Calculated properties

- HBr adsorbed on α-quartz SiO2(0001) with 9.7 geminal silanols per nm², coverage 0.70 per nm², intact: r²SCAN+rVV10 closest H···O hydrogen-bonding contact, adsorbate Br-H as donor 2.07 Å, maximum adsorption-induced Br–H bond length change 0.012 Å
- HNEtMe adsorbed on β-Si3N4(0001) with 6.0 NH2 and 6.0 NH per nm², coverage 0.67 per nm², intact: r²SCAN+rVV10 length of the shortest N-H···N H-bond, measured from the surface H atom to the acceptor 2.10 Å
- N,N'-diisopropylformamidine adsorbed on hydroxylated α-Al2O3(0001), with 15.3 bridging OH per nm², coverage 0.73 per nm², intact: r²SCAN+rVV10 shortest hydrogen bond donated by surface O-H groups, H···N distance 1.81 Å, maximum adsorption-induced N–H bond length change 0.021 Å, maximum adsorption-induced C–N bond length change -0.012 Å, largest Δd(C-C) on adsorption 0.010 Å
- CHF3 on the 2×1 Si(100) surface, each dimer half OH- and half H-terminated, with the OH ends all on one side of the row, coverage 0.85 per nm², intact: r²SCAN+rVV10 shortest hydrogen bond donated by surface O-H groups, H···F distance 2.06 Å, maximum adsorption-induced C–F bond length change 0.014 Å, maximum adsorption-induced C–H bond length change -0.005 Å